Computed values

CsLaSe4 (P4/nbm) by r²SCAN+rVV10 → energy separation between the two highest valence bands 0.40 eV
La2Ag3AuAl4 (P-4m2) by r2SCAN meta-GGA → reflectance (λ = 450 nm) 54 %, reflectance (λ = 550 nm) 54 %, reflectance (λ = 633 nm) 53 %, reflectance (λ = 650 nm) 53 %
LaMg4Ru (Pmma) by r2SCAN meta-GGA (remark: metallic, and in good metals electrons carry most of the heat) → B/G 1.95, longitudinal sound velocity 4.34 km s⁻¹, sound velocity vT (shear mode) 2.39 km s⁻¹, mean sound velocity vm 2.67 km s⁻¹, Debye temperature 278 K, minimum phonon thermal conductivity 0.62 W m-1 K-1
RbAuCl4 (C2/c) by r²SCAN+rVV10 → G-modulus 5.8 GPa, elastic modulus 15.5 GPa, lateral contraction ratio ν 0.33, density 4.18 g cm⁻³, inverse volume compressibility 15.5 GPa, elastic anisotropy index Aᵁ 1.2 [expt.: density 3.95 g/cm³]
C18H12AuS12 (P-1) by r²SCAN+rVV10 → net magnetization 0.01 μ_B/atom
MgGa2Te4 (I422) by r²SCAN+rVV10 → energy above the convex hull 172 meV/atom, cohesive energy 2.96 eV/atom, density 5.45 g cm⁻³, formation energy per atom including spin-orbit coupling -0.394 eV/atom
Y3GaSi (Cmmm) by r2SCAN meta-GGA → E_f -0.71 eV/atom
La2Pt3AgAs4 (P-4m2) by r2SCAN meta-GGA → free-carrier plasma energy without interband screening 3.50 eV, lowest bare plasma energy over all polarisations 2.51 eV, lowest plasmon energy ħω_pl 13.46 eV, percentage of solar radiation absorbed by an opaque slab 48 %, T_vis of a 10 nm film 28 %, hyperbolic spectral bandwidth Δ(ħω) 0.00 eV